Calculated properties

* TaSiC2 in #186: PET-MAD-S 1.6 (machine-learned potential) (remark: without LO-TO splitting) highest zone-center phonon frequency 776 cm⁻¹
* ZrPCl in #156, +2.4% biaxial strain in the (0001) plane: DFT (LDA) (remark: without LO-TO splitting) highest zone-center phonon frequency 346 cm⁻¹